First-principles data

methyl-terminated amorphous SiO<sub>2</sub> with residual OH (2.8 Si-CH<sub>3</sub> and 1.4 OH per nm²), a model of SiOCH, reaction [C8H18O3P]* + Ru(tmm)(CO)3 → [C8H18O3P]Ru(tmm)(CO)2* + CO (Ru(tmm)(CO)3 = tricarbonyl(trimethylenemethane)ruthenium) at a full inhibitor layer of octylphosphonic acid (bound by OctPO3H2 + OH* → PC8H18O3* + H2O; 0.7 per nm²), at a gas pressure of 10 Pa, in a 1.45 nm² simulation cell
functional: transition-state theory on optB88-vdW//r2SCAN+rVV10
remark: not checked against measurements; an unconfirmed saddle; one patch of a glass that a learned potential made; the slab may have a lower form; with estimated vibrations
Arrhenius parameter E<sub>a</sub> for the rate constant from the adsorbed state at 250 °C: 2.01 eV
log k (base 10, k in s⁻¹) for the surface reaction from the adsorbed state at 250 °C: -6.3
log10(k<sub>rev</sub>/s⁻¹) at 250 °C: 8.8
log10 of the fraction of impinging molecules that react at 250 °C: -16.5